{"compound": "Nb2Pd3S8", "space_group": "Pbam", "method": "BLYP", "remark": "doubtful", "electron effective mass m* [mₑ]": 0.73}
{"compound": "h-BN", "space_group": "P63/mmc", "system": "-1% uniaxial strain along [1-100]", "method": "LDA", "electron effective mass m* [mₑ]": 0.50}
{"compound": "ZrHfO4", "space_group": "Pmmn", "system": "(001) plane strained biaxially by -0.8%", "method": "PBE", "electron effective mass m* [mₑ]": 1.01}
{"compound": "Al2Zn2O5", "space_group": "P6_3/mmc", "system": "external pressure of 12 GPa", "method": "PBEsol", "electron effective mass m* [mₑ]": 0.33}